DFT results

Q: What does r2SCAN+rVV10 give for a loss peak (mostly the antisymmetric C-H stretch of CH3 bonded to Si) in the infrared difference spectrum (after less before, reacting groups only, field normal to the surface, 20 cm-1 line width) of the step O-SiMe3* + SiCl4 → O-SiCl3* + SiMe3Cl (earlier: SiMe3(NMe2) binds at O-H and loses NMe2 as HNMe2) on α-cristobalite SiO2(101) surface with 4.9 single silanol groups per nm² (lateral cell size 1.6 nm²) (remark: such values missed their lab check in r2SCAN+rVV10; the product may have lower forms)?
A: The ω_harm is 3097 1/cm.

Task: estimate the optB88-vdW//rev-vdW-DF2 result for the surface reaction SiH2Cl2* → SiHCl2* + H* on silicon-terminated tetragonal WSi2(112) precovered with 4.8 CH3/nm² (simulation cell of 1.24 nm² in the surface plane) (remark: the same calculation in rev-vdW-DF2 missed its lab check on clean surfaces' barriers; the surface itself rearranges; the saddle is mainly another motion than the bond's breaking).
Answer: activation energy (Ea) relative to the adsorbed reactant state 0.95 eV, transition-state energy referenced to the vapor-phase reactant 0.59 eV and transition-state energy relative to that on the clean surface, both referenced to the gas phase 0.72 eV

Task: estimate the HSE06-D3(BJ)//r2SCAN+rVV10 result for the ligand transfer F* + BF2Cl → Cl* + BF3, which hands Cl to a top Zn atom (originally bonded to 4 F and 1 O) on (10-10) surface of fluorinated wurtzite-type ZnO, 11.9 F atoms/nm² (lateral cell area of 1.34 nm²) (remark: not checked against measurements; the surface is metastable, as it has a lower form).
Answer: energy of adsorption before the reaction step (negative if bound) -0.95 eV, energy of the separated products relative to the separated reactants -1.25 eV, reaction energy to the adsorbed products, referenced to the separated reactants, excluding desorption -1.98 eV and E_des(product) 0.73 eV

Q: What does B3LYP-D4/C-PCM give for the intermediate in the aqueous cleavage of the Si-C bond of Si(OH)3-C2H5 (a cluster model of a low-k film, as made or after a plasma) by acid hydrolysis with H3O⁺ (3 further explicit waters, etchant at 1 mol/L, dissociative path; at this point: with the bond broken and nothing in its place)?
A: The silicon–carbon separation along the bond to the leaving group is 2.782 angstrom.

Q: What does DFT-LDA give for polar orthorhombic (Pca21) HfO2 with Eu on 18.8% of the cation sites and compensating vacancies on 4.69% of the O sites (at zero stress, single quasirandom Hf26Eu6O61 supercell without domain walls, tensor axes: 1 long axis, 3 along P (P = 0 in fluorite)) (remark: not checked against measurements; the polar phase is strongly distorted; a more distorted form of the stress-free polar phase is lower)?
A: The piezoelectric coefficient e31 is -0.03 C/m², the piezoelectric coefficient e32 is -0.77 C/m², the piezoelectric coefficient e15 is 0.21 C/m² and the piezoelectric coefficient e24 is 0.55 C/m².

Task: estimate the LAK on r2SCAN geometries result for an O atom (bonded to 4 In; 3.25 Å from the defect) at an O vacancy holding two H (charge 0; as two H on metals; the missing O was bonded to 3 In; nearest metals In at 2.1 Å, In at 2.2 Å, In at 2.2 Å, In at 3.0 Å and In at 3.4 Å) in amorphous multicomponent oxide with In, Ga and Zn cations in a mole ratio of 4:1:1 (remark: such values missed their lab check; a learned potential made the glass).
Answer: nuclear quadrupole coupling constant C_Q of ¹⁷O -2.92 MHz

Q: What does r2SCAN+rVV10 give for the reaction Si-Si + HCl → Si-Cl + H-Si of one molecule with one Si-Si bond in silicon-rich a-SiN:H ([H] = 13 at.%, cell composition Si52N56H16) (at one 2.43 Å bond picked for a low transition state, with the attacked Si bonded to 3 N and 1 Si, and the leaving Si to 1 H, 2 N and 1 Si at angles of 106°, 110° and 117° to the bond, in the product) (remark: the glass is a bond-switching model; other bonds change too; the attacked bond doesn't fully break)?
A: The attacked-Si Bader charge is 3.02 e, the Bader effective charge of the departing Si atom is 2.91 e, the partial charge (Bader) on the molecule's Cl is -0.76 e and the Bader charge q(H) of the transferred atom is -0.75 e.

Task: estimate the r2SCAN meta-GGA result for Cd substituting for Ti at the (11-21)[1-100] symmetric tilt grain boundary in hcp Ti (one Cd atom per 0.25 nm² of boundary, pulled along its normal at 0 K with the lateral lattice held, 36-site bicrystal 5.1 Å across at its narrowest with boundaries 13 Å apart) (remark: a lower structure of the boundary may exist; the cell's two boundaries interact; the boundary hardly binds this guest, so it's unlikely to reach this coverage; a lower magnetic state may have been missed).
Answer: mean lateral stress at the peak normal stress (tension positive) 8.8 GPa and shear stress acting on the interface plane at the normal-stress maximum 0.2 GPa